Simulation summary

An O atom (bonded to 1 In, 1 Ga and 1 Zn; 3.87 Å from the defect) at an O vacancy (charge +2; the missing O was bonded to 1 In, 1 Ga and 1 Zn; nearest metals Zn at 2.3 Å, Zn at 2.8 Å, Ga at 3.0 Å, Ga at 3.0 Å and In at 3.2 Å) in a-InGaZnO₄ (cooling rate 3 K/ps) was studied in HSE06 on r²SCAN geometries (remark: such values missed their lab check; a learned potential made the glass), where its ¹⁷O C_Q equals 5.83 MHz. Within PBE0-D3(BJ)//ωB97X-D3(BJ), the SiH₃⁻ + Sn(SiH₃) fragmentation channel in DEA to gaseous Sn(SiH₃)₂ (remark: not checked against measurements) is found to have a thermochemical threshold at 0 K of 0.88 eV. LuPd₂Si₂ (space group I4/mmm, #139) (geometry optimized at the r²SCAN level) was studied in LAK + Boltzmann transport with a constant relaxation time (remark: the same calculation in r2SCAN missed its lab check on Hall coefficients for a constant mean free path), where its ordinary Hall coefficient R_0 at 295 K in a weak field parallel to a (negative for electron-like carriers) equals 0.709 ×10⁻¹⁰ m³/C, its ordinary part of the weak-field Hall coefficient at 295 K for H//c (R_H < 0 if electron-like) equals -0.815 ×10⁻¹⁰ m³/C and its direction-averaged ordinary low-field Hall coefficient R_H at 295 K (negative for electrons) equals 0.201 ×10⁻¹⁰ m³/C. An O atom (bonded to 2 Ga and 1 Zn; 3.78 Å from the defect) at an O vacancy holding one H (charge +1; as H on metal; the missing O was bonded to 3 Ga; nearest metals Ga at 1.7 Å, Ga at 1.9 Å, Ga at 2.0 Å, Zn at 3.5 Å and Zn at 3.5 Å) in amorphous In-Ga-Zn-O (In:Ga:Zn = 1:3:2) was studied in r2SCAN (remark: such values missed their lab check; a learned potential made the glass), where its ¹⁷O C_Q equals 5.58 MHz and its η_Q equals 0.78. Within rev-vdW-DF2, migration of the H atom from a deeper site toward the Sc-terminated (010) surface of ScSi (axes c < a < b, 1.7 H atoms/nm², from its most stable site 2.15 to 4.3 Å deep to that up to 2.15 Å deep) (remark: not checked against measurements; run without spin, though it may be magnetic) is found to have an overall classical barrier height (ZPE excluded) of 0.91 eV, a ZPE-corrected barrier minus uncorrected barrier of 0.02 eV and a prefactor of the rate constant at 300 °C of 8.6e+12 s⁻¹. one titanium atom adsorbed on the bare (0001) face of β-phase Si₃N₄ (surface reaction allowed) was studied in rev-vdW-DF2 (remark: the same calculation in r2SCAN+rVV10 missed its lab check; it reacts with the surface, and a lower structure may well be missing; the surface is metastable, as it has a lower form), where its single-atom adsorption strength relative to the gas-phase atom (higher = more strongly bound) equals 6.75 eV. the gas-phase dissociative ionization e⁻ + Co(allyl)(CO)2 → Co(allyl)(CO)⁺ + CO + 2 e⁻ was studied in ωB97M-V//ωB97X-D3(BJ) (remark: not checked against measurements; far from the other functionals; the double hybrid and the other functionals disagree; spin-contaminated), where its thermochemical threshold at 0 K equals 8.10 eV. F at the coherent interface of W(001) with TiN(001) (solute coverage 1 atom per 0.80 nm², 1:1 coincidence cell, 0° rotation, TiN strained 5.9% and 5.9%) was studied in r2SCAN (remark: not checked against measurements; an idealized interface, with no sites tried inside the TiN; a lower, rearranged form isn't counted; the host has moments that may be an artifact), where its solute free-surface segregation energy, W fracture surface vs bulk W substitutional site (negative if favourable) equals -6.85 eV. Within r²SCAN+rVV10, a rearranged form of bare monoclinic HfO2(001), after adsorbing 11.4 HCl per nm² (1.05 nm² cell) (remark: a rebuilt layer, which a real surface needn't reach) is found to have a mean QTAIM (Bader) atomic charge of added Cl bonded to 1 Hf of -0.65 e and a d(Cl-Hf), mean for added Cl bonded to 1 Hf of 2.428 Å. One Kr atom in porous carbon-doped oxide (SiCOH) with a methyl-to-silicon ratio of 2:3 (Si₂₇C₁₈O₄₅H₅₄ supercell) (at the minimum-energy site of one simulation cell, centre 3.13 Å from the closest atom of the guest-free glass, closest contact Kr···H = 3.15 Å) was studied in r²SCAN on r²SCAN+rVV10 geometries (remark: not checked against measurements; the glass is a bond-switching model), where its solution energy (relative to the free gas, negative if bound) equals -0.06 eV. Within ωB97M-V/SMD//B3LYP-D4, the aqueous cleavage of the Si-N bond of Si(NH2)2(OH)-NHSiH3 (a cluster model of silicon nitride) by water (helped by NH4⁺) (microsolvated by 3 extra waters, 1 mol/L etchant, associative route) (remark: this method missed its lab check; in ωB97M-V/SMD it lies below a neighboring minimum, so is no barrier from that side) is found to have a G(TS3, H transfer) − G(isolated reactants) at 25 °C of 3.0 kJ/mol. Within harmonic transition-state theory on optB88-vdW//rev-vdW-DF2, SiF* + * → F* + Si* on W(110), with * a surface site (remark: the same calculation in rev-vdW-DF2 missed its lab check on barriers) is found to have a log10(k_1/s⁻¹), forward step, T = 200 °C of 2.7, a log10(k_1/s⁻¹), forward step, T = 300 °C of 4.4, a log10(k_1/s⁻¹), forward step, T = 400 °C of 5.6 and a common logarithm of the rate constant of the back reaction in s⁻¹ per site, at 300 °C and unit coverages of 6.9. Within HSE06-D3(BJ)//r²SCAN+rVV10 with a ωB97M-V cluster correction, the reaction O-SiH3* + H → O-SiH2* + H2 (hydrogen abstraction by a radical; following O-H* + SiH3(NiPr2) → O-SiH3* + HNiPr2; the grafted Si is bonded to one O of the surface) on α-cristobalite SiO₂(101) surface with 4.9 single silanol groups/nm² (calculated in a cell of 1.63 square nanometers) (remark: not checked against measurements) is found to have an activation energy E_a measured from the adsorbed state of 0.06 eV, an E_TS relative to the separated reactants of 0.05 eV, a transition-state energy relative to the adsorbed products of 0.58 eV and an overall barrier for reaction and desorption, taken as the largest uphill energy difference from any earlier to any later state of 0.08 eV. Within optB88-vdW//rev-vdW-DF2, the CCHCHC + O → CCHCC + OH reaction with all species adsorbed on Mo(110) (remark: the same calculation in rev-vdW-DF2 missed its lab check) is found to have an activation barrier with respect to the separately adsorbed reactants of 2.34 eV. Hf on Al's site in α-Al2O3 (space group R-3c) (net spin 0 μB at charge -1 and 1 μB at charge -2) was studied in HSE06, where its mass-weighted atomic displacement between the relaxed -1 and -2 charge states equals 2.39 amu^½ Å and its maximum atomic displacement between charge states -1 and -2 equals 0.21 Å. Within r2SCAN, tin atom replacing nickel at the Σ3 [11̄0](112) symmetric tilt grain boundary in NiAl of CsCl type (solute coverage of one atom per 0.80 nm²) (remark: not checked against measurements) is found to have a solute binding energy at the most stable site relative to a substitutional site in bulk NiAl, negative if bound of -0.76 eV.